DFT results

| Crystal | Case | Method | Remark | Shortest O–Hf bond [Å] | Longest O-Hf bond distance [Å] | O–Si bond length to the adsorbate [Å] |
|---|---|---|---|---|---|---|
| clean monoclinic HfO$_2$($\bar{1}$11) slab | surface O atom (bonded to 2 Hf, and to Si of the adsorbate; level with the adsorbate-free surface's top heavy atom) beside the adsorbed product of the step SiMe3Cl → SiMe3* + Cl*, adsorbate coverage of 0.76 per nm² | r²SCAN+rVV10 | the product may have lower forms | 2.13 | 2.17 | 1.67 |